According to PBEsol at r²SCAN's lattice, a B–O defect pair (BGa–ON) in wurtzite gallium mononitride in P6_3mc (defect charge +1, Cs point symmetry) has an average B–N bond length over 3 bonds to the defect B of 1.534 Å and an average O–Ga bond length over 3 bonds to the defect O of 1.934 Å.